First-principles data

- a CuInP2S6-type monolayer of CuAlP2S6, lowest form kept from a search in a 2×1 cell, on the polar form's lattice, space group P1: r2SCAN+rVV10 (remark: not checked against measurements; only roughly relaxed, and may have returned to the polar or another known form) energy difference from the polar phase 62 meV per 10-atom cell, absolute electrostatic potential step across it 0.32 V, thickness measured from the bottom atomic plane to the top atomic plane 3.36 angstrom
- CuSbP$_2$Se$_6$ monolayer with the CuInP$_2$S$_6$ prototype structure, in a form that is antipolar, with alternate rows of cells reversed, on the polar form's lattice: r2SCAN+rVV10 (remark: not checked against measurements) energy difference from the polar phase -50.7 meV per 10-atom cell
- CuGaP$_2$S$_6$ monolayer with the CuInP$_2$S$_6$ prototype structure, lowest form kept from a search in a 2×1 cell, on the polar form's lattice, space group P21: r2SCAN+rVV10 (remark: not checked against measurements; only roughly relaxed, and may have returned to the polar or another known form) energy difference from the polar phase 14 meV per 10-atom cell, absolute electrostatic potential step across it 0.00 V, thickness measured from the bottom atomic plane to the top atomic plane 4.31 angstrom
- a CuInP2S6-type monolayer of CuAlP2Se6, in a form with no polar shift, on its own relaxed lattice: PBEsol (remark: not checked against measurements) energy difference from the polar phase -22.95 meV per 10-atom cell
- a CuInP2S6-type monolayer of AgScP2S6, in a form with no polar shift, on its own relaxed lattice: r2SCAN (remark: not checked against measurements; it has no polar well) energy difference from the polar phase 0.07 meV per 10-atom cell